First-principles data

We ran G₀W₀@r²SCAN on barium cyanate (space group R-3c, No. 167) and found that its smallest vertical quasi-particle gap at the G₀W₀ level with an r²SCAN reference is 7.24 eV and its offset of the smallest direct gap above the band gap in G0W0 starting from r2SCAN is 0.04 eV.

When H2Si2O3 (space group R-3) is calculated with r²SCAN+D4, the incompressibility is 12 GPa.

We ran HSE06 on Mg2HgTe3 (space group Cc) and found that its calculated energy gap is 2.1 eV.

When HfTi2O6 (space group Pnma, No. 62) is calculated with HSE06, the net spin moment is 0.0 μ_B/atom.